Computed values

copper (Cu) [Fm-3m], freestanding 3.1-nm-thick (111)-oriented thin film, 15 layers of atoms, upper face decorated with ordered oxygen adatoms (9 nm⁻²), J ∥ [1-21], T = 300 K by RPBE on rescaled r²SCAN geometries (remark: not checked against measurements; functionals differ widely on its moments) -> width-normalized ballistic conductance 36.7 G₀/nm, ballistic Landauer conductance per cross-sectional area G/A 0.893 ×10¹⁵ S/m², (G_bal/A)/(G_bal/A)_bulk 0.833, σ/σ_bulk (same constant τ) 0.651, ballistic conductance relative to the clean film along the same crystal direction 0.867
hydroxylated α-cristobalite SiO2(101) (single silanols, 4.9 OH/nm²), band of the bend of OH bonded to Si (mixed with the Si-O stretch of OH bonded to Si; motion of the slab's own bonds; the lower in wavenumber of 2 such; 3 modes per cell) at the reacting site after the step Zn-O-H* + HfCl4 → Zn-O-HfCl3* + HCl (earlier: ZnMe2 binds at O-H and loses Me as CH4, then H2O replaces the grafted group's Me with OH, releasing CH4), cell area 1.6 nm² by r²SCAN+rVV10 (remark: such values missed their lab check in r2SCAN+rVV10; the product may have lower forms) -> intensity-weighted band center in the harmonic approximation 905 cm^-1
a shorted capacitor of polar (Pca21) Hf0.5Zr0.5O2 (001) between Ta-ended TaN(111) electrodes, 8 cation planes thick, ordered alloy, rock-salt TaN strained to fit the film, abrupt single-domain model, polarization counted from cubic fluorite, with 1/2 O added for each outermost cation at its top interface, polarized toward the top interface, at the interface that the polarization points toward by r²SCAN+rVV10 (remark: not checked against measurements; an electrode reconstructed) -> interfacial separation (outermost film cations to first electrode plane) 2.80 angstrom, corrugation of the electrode plane nearest the film 0.47 angstrom, net Bader charge on the half of the electrode adjacent to the interface 4.57 e/nm², avg. Bader charge, outermost film O -1.30 e, maximum height of the film's O atoms above its outermost cation plane 1.74 angstrom
amorphous In-Zn mixed oxide with a molar In-to-Zn ratio of 1:5, O atom (neighbours Zn at 1.97 Å (which has 4 O), Zn at 1.98 Å (4 O), Zn at 2.00 Å (3 O), In at 2.14 Å (5 O); 3.66 Å from the defect) at an O vacancy (charge 0; the missing O was bonded to 1 In and 3 Zn; nearest metals Zn at 1.6 Å, Zn at 1.7 Å, In at 2.2 Å, Zn at 2.6 Å and Zn at 3.1 Å) by LAK with a full core hole on r²SCAN geometries (remark: such values missed their lab check; a learned potential made the glass) -> change in oxygen K-edge X-ray absorption onset energy from that of the same atom without the defect 0.04 eV, shift in the center of gravity of the O K-edge absorption relative to the same atom without the defect 0.34 eV
aqueous HO2⁻ etch step that breaks the Si-O bond of the SiO2 model cluster Si(OSiH3)3-OSiH3 but not the etchant's O-O bond, 3 added explicit waters, c(etchant) = 1 mol/L, along the associative path by ωB97M-V/SMD//B3LYP-D4 (remark: this method missed its lab check) -> activation free energy at 25 °C (largest rise from the reactants or any earlier minimum) 56.5 kJ/mol, log10 k (Eyring, per bond, k in s⁻¹, 25 °C, 1 M etchant) 2.9, Eyring log(k_2/M⁻¹ s⁻¹) per bond at 25 °C and infinite dilution 2.9
clean Y2O3(111) slab with the bixbyite structure, reaction Y* + B(CH3)3(g) → [1 B in Y's place]* + Y(CH3)3(g) at a top Y atom (originally bonded to 5 O), 1.94 nm² surface cell by ωB97M-V//r²SCAN+rVV10 (remark: not checked against measurements) -> reaction energy of the conversion 6.35 eV
single chlorine atom on a pristine suspended single-layer 1H-WSe2 membrane, at the saddle point for passage through the sheet by HSE06-D3(BJ) on r²SCAN+rVV10 geometries (remark: bonds of the sheet break open; new bonds form within the sheet) -> net magnetic moment 1 μB, calculated zone-center energy gap in a periodic sheet of 81 atoms 0.85 eV
Al7 B1 N8 [Cm], Ag interstitial (Ag_i), ordered phase of the alloy by HSE06 (remark: a lower state may be missing; this method missed its lab check on levels) -> emission FWHM at room temperature for hole capture in charge state 0 0.83 eV
wurtzite aluminum nitride, H interstitial complexed with Ca substituting for Al (H_i–Ca_Al), charge +1, spin 1/2, about C1 symmetry, nucleus: Ca with 5 N at 2.17 to 2.86 Å, part of the defect, 2.24 Å from the atom with the most spin by DD-PBE0 on HSE06 geometries -> ⁴³Ca nuclear quadrupole coupling constant -3.76 MHz, spin-up minus spin-down electron count in the atom's Voronoi cell 0.049 electrons
monoclinic (P21/c) HfO2 with Sc on 9.38% of the cation sites and V on 9.38% of the cation sites, stress-free, one quasi-random Hf26Sc3V3O64 cell by r²SCAN+rVV10 -> Born effective charge Z* of Sc (average) 3.92 e, Born effective charge Z* of Hf (average) 5.23 e, Born effective charge Z* of V (average) 5.61 e, Born effective charge Z* of O (average) -2.57 e
amorphous In-Ga oxide (In:Ga = 2:1), In atom (neighbours O at 2.11, 2.15, 2.21, 2.26 and 2.26 Å; H at 1.85 Å; nearest metal Ga at 3.01 Å; 1.85 Å from the defect) at an O vacancy holding one H (charge -1; as H on metal; the missing O was bonded to 2 In and 1 Ga; nearest metals In at 1.9 Å, In at 2.0 Å, Ga at 2.8 Å, In at 3.4 Å and In at 3.4 Å) by r²SCAN (remark: not checked against measurements; a learned potential made the glass; it may ionize in a larger cell; metals trap two of the electrons, and in HSE06 such forms are almost never as stable as charge +1; includes a lasting rearrangement of the glass; without the cell's charged background, about 0.2 eV higher per unit of positive charge; with the core hole its sign may differ) -> initial-state In 1s core-level binding energy shift relative to the In average in the defect-free film -0.07 eV, initial-state ΔBE(In 1s) vs. the same atom without the defect -0.14 eV
(001)-oriented polar orthorhombic ZrO2 (space group Pca2_1) between short-circuited titanium-terminated TiN(111) electrodes, 8 cation planes thick, rock-salt TiN strained to fit the film, abrupt single-domain model, polarization counted from cubic fluorite, with 1/2 O removed and 1/2 F added for each outermost cation at its top interface, polarized away from the top interface, at the interface that the polarization points away from by r²SCAN+rVV10 (remark: not checked against measurements) -> number of contacts per unit area between film O and electrode Ti atoms 11.3 per nm², d_min(O_film–Ti_electrode) 2.01 angstrom, mean interfacial bond length between film O and electrode Ti 2.09 angstrom, number of contacts per unit area between film F and electrode Ti atoms 7.5 per nm², d_min(F_film–Ti_electrode) 2.03 angstrom, mean interfacial bond length between film F and electrode Ti 2.24 angstrom
amorphous multicomponent oxide with In, Ga and Zn cations in a mole ratio of 3:2:1, In atom (bonded to 5 O and 1 H; to 6 O without the defect; 2.26 Å from the defect) at an O vacancy holding one H (charge +1; as H on metal; the missing O was bonded to 2 In, 1 Ga and 1 Zn; nearest metals Ga at 1.9 Å, Zn at 2.1 Å, In at 2.3 Å, In at 2.7 Å and In at 3.2 Å) by r²SCAN (remark: such values missed their lab check, which had only other elements; a learned potential made the glass) -> ¹¹⁵In quadrupole coupling C_Q (eQV_zz/h) 294 MHz, quadrupole asymmetry parameter η 0.17
hexagonal lanthana [P-3m1], H interstitial complexed with Ge substituting for La (H_i–Ge_La), C1 geometry, q = +2 by RPBE at r²SCAN's lattice -> bond length r(H–O) in the defect centre 0.984 angstrom, H···O distance from the defect H atom to the nearest acceptor it points toward 1.853 angstrom
rutile stannic oxide [P42/mnm], Hg substituting for Sn (Hg_Sn), lowest formation energy configuration for each q by DD-r²SCAN (remark: the supercell may bias an open shell's anisotropy; not checked against measurements) -> minimum eigenvalue of the elastic dipole tensor P(q = -1), electron chemical potential at the VBM (positive for a defect that expands the host) 8.1 eV, P_2 (principal elastic dipole components ordered P_1 ≤ P_2 ≤ P_3, positive = expansive), q = -1, E_F = E_VBM 8.6 eV, highest principal component of the elastic dipole tensor, P_max (charge state -1, Fermi level at the valence band maximum, positive for expansion of the host) 17.4 eV
hydroxylated α-Al2O3(1-102) surface with 4.1 terminal and 4.1 bridging OH groups per nm², band of the O-H stretch of hydrogen-bonded OH bonded to three Al (the 3rd highest in wavenumber of 3 such; one mode per cell) at the reacting site after the step O-H* + SiMe3(NMe2) → O-SiMe3* + HNMe2, cell area 1.2 nm² by PBEsol (remark: not checked against measurements; the product may have lower forms; rough, from few k-points) -> integrated IR absorption intensity per cell, summed over both in-plane polarisations 2000 km/mol
a shorted capacitor of polar (Pca21) ZrO2 (001) between W(110) electrodes, 8 cation planes thick, bcc W strained to fit the film, abrupt single-domain model, polarization counted from cubic fluorite, with 1/2 N added for each outermost cation at its top interface, polarized away from the top interface by r²SCAN+rVV10 (remark: not checked against measurements) -> out-of-plane polarisation at the film centre normalised to the bulk value 107 %
Ga dangling bond (backed by three N) with added NH2 near the interface of HfO2 on GaN(0001), 0.7 Å inside GaN from interface 1, HfO2/GaN on the (0001) Ga face by HSE06 (remark: one site in one model; the site was built around H, so may be tight; a lower structure may be missing; its depth differs with its charge; not checked against measurements) -> E_B vs. free NH2 radical, positive if bound, constant charge +1 1.45 eV
As2Se3 in the amorphous state, one CO2 molecule, most stable site in a single supercell, center 3.07 Å from the nearest unperturbed host atom, shortest guest–host distance d(O–Se) = 3.29 Å by r²SCAN+rVV10 (remark: not checked against measurements; a learned potential made the glass) -> solution energy (relative to the free gas, negative if bound) -0.41 eV, ZPE term in the dissolution energy 0.02 eV
aqueous cleavage of the Si-O bond of Si((CH2)3NH2)(OH)2-OSiH3 (a cluster model of a low-k film or a silane's monolayer) by water (helped by H3PO4), 3 added explicit waters, c(etchant) = 1 mol/L, along the associative path by ωB97M-V/C-PCM//B3LYP-D4 (remark: this method missed its lab check) -> Gibbs free energy of the reactant complex relative to the separated reactants at 25 °C -26.7 kJ/mol, Gibbs energy of the addition intermediate at 25 °C measured from the isolated reactants 37.6 kJ/mol, G_rel of transition state 2 (H transfer and Si–O bond rupture, 25 °C, zero at the isolated reactants) 41.9 kJ/mol, G_rel of the product complex (25 °C, reference: infinitely separated reactants) -10.2 kJ/mol
the gas-phase insertion MoO2Cl2 + GeH2 → MoO2(GeH2Cl)Cl by ωB97M-V//ωB97X-D3(BJ) (remark: this method missed its lab check on activation energies) -> H(TS) − ΣH(isolated starting reactants) at 298 K for step 2 of 2 on the singlet path -127.0 kJ/mol
HCOOH* → COOH* + H* on acac-precovered Rh(111) (1.3 acac/nm²), 1.57 nm² cell, acac: acetylacetonate by harmonic transition-state theory on rev-vdW-DF2 (remark: this method missed its lab check on clean surfaces' barriers; any barrier to entering the layer is left out) -> log10 of the reactive sticking probability at 300 °C, assuming no blocking by the layer -0.7
CoAl [Pm-3m], randomly placed interstitial O atoms, 6.1 per 100 lattice sites, begun with parallel moments by PBEsol (remark: the interstitials may not be on their most stable site; not fully relaxed) -> magnetic moment magnitude averaged over atoms 0.01 μB, maximum absolute atomic magnetic moment 0.40 μB
the reaction Ru(Me-amd)2(CO)2* → Ru(Me-amd)2(CO)* + CO* on Ru(10-15) precovered with 1.8 Me-amd per nm², 1.69 nm² cell, Me-amd: N,N'-dimethylacetamidinate by RPBE//rev-vdW-DF2 (remark: it binds differently on the clean surface) -> TS energy shift, covered minus clean surface, gas-referenced 3.09 eV
gaseous Zn(CF3)2, name: bis(trifluoromethyl)zinc by G0W0@ωB97X-D3(BJ)//ωB97X-D3(BJ) (remark: not checked against measurements) -> ionisation energy of occupied level 8, counted from the highest, degenerate levels grouped 19.2 eV, ionisation energy of occupied level 9, counted from the highest, degenerate levels grouped 19.2 eV, ionisation energy of occupied level 10, counted from the highest, degenerate levels grouped 19.9 eV, ionisation energy of occupied level 11, counted from the highest, degenerate levels grouped 20.1 eV, ionisation energy of occupied level 12, counted from the highest, degenerate levels grouped 20.1 eV, ionisation energy of occupied level 13, counted from the highest, degenerate levels grouped 23.3 eV
amorphous Ga-Zn oxide (Ga:Zn = 5:1), O atom (bonded to 1 Ga and 2 Zn; 2.66 Å from the defect) at interstitial H (charge -1; as H on metal; nearest metals Ga at 1.6 Å, Zn at 2.2 Å, Zn at 2.8 Å, Ga at 2.9 Å and Ga at 3.0 Å) by r²SCAN (remark: such values missed their lab check; a learned potential made the glass; usually not the lowest form at this charge) -> ¹⁷O quadrupolar coupling constant C_Q 5.61 MHz, quadrupole asymmetry parameter η 0.27
Ti(N(CH3)2)3 adsorbed on Si/Ti-terminated Ti5Si3(0001) by optB88-vdW//rev-vdW-DF2 (remark: the same calculation in rev-vdW-DF2 missed its lab check; the program warned about an electronic state) -> formation energy referenced to solid Ti and gas-phase CH4, NH3 and H2 0.79 eV
hydroxylated β-Ga2O3(010) surface (5.8 terminal OH nm⁻², 5.8 bridging OH nm⁻²), reaction O-H* + O-Ga(NMe2)2* → (O)2Ga(NMe2)* + HNMe2 (later ligand exchange; following O-H* + Ga(NMe2)3 → O-Ga(NMe2)2* + HNMe2; the grafted Ga is bonded to one O and one OH of the surface), 1.37 nm² surface cell by rev-vdW-DF2//r²SCAN+rVV10 (remark: not checked against measurements; other bonds change too) -> overall reaction energy, products separated 0.80 eV, ΔE_rxn (adsorbed products, before desorption) 0.10 eV, E_des (product) 0.71 eV
molybdenum disilicide (MoSi2) [I4/mmm], solute V atoms, element-rich limits at μ_i = μ_i(pure element) or where a vacancy formation energy reaches zero, other compounds neglected by RPBE on r²SCAN geometries (remark: not checked against measurements; may not be converged with the cell's size; this route is in doubt) -> equilibrium E_a for interstitial diffusion from the ground-state site, Mo-rich 6.25 eV, equilibrium E_a for interstitial diffusion from the ground-state site, Si-rich 7.63 eV
osmium (Os) [P63/mmc], C_i diffusion, parallel to [001], where diffusion is fastest, CH4 and H2 partial pressures of 1 bar each, dilute-solution approximation, ignoring compound formation by r²SCAN + harmonic transition-state theory (remark: this method missed its lab check on diffusivities) -> log₁₀[Φ/(atoms m⁻¹ s⁻¹)] at 100 °C -47.1, log₁₀[Φ/(atoms m⁻¹ s⁻¹)] at 400 °C -13.8, log₁₀[Φ/(atoms m⁻¹ s⁻¹)] at 800 °C 1.9
zincblende gallium(III) arsenide, S substituting for As complexed with antisite Ga on the As sublattice (S_As–Ga_As), charge 0, spin 1/2, about C1 symmetry, nucleus: As with 4 Ga at 2.45 to 2.51 Å, 3.95 Å from the atom with the most spin by PBEsol on HSE06 geometries (remark: sensitive to the k-mesh; the sign means little, as η is near 1) -> eQV_zz/h at the ⁷⁵As nucleus -13.1 MHz
the reaction Ni(tmeda)Cl2* → Ni(tmeda)Cl* + Cl* on Ni/Si-terminated NiSi(111) precovered with 2.6 N(CH3)2 per nm², 1.54 nm² cell, tmeda: tetramethylethylenediamine by rev-vdW-DF2 (remark: the barrier may be too high, as the path starts above the reactants' lowest state) -> d_TS(Ni-Cl), breaking bond 3.30 angstrom, ν_imag of the transition state (magnitude, slab frozen) 51 cm^-1, transition-state net Bader charge of the adsorbate -0.70 e, E_ZPE(TS) − E_ZPE(IS) -0.04 eV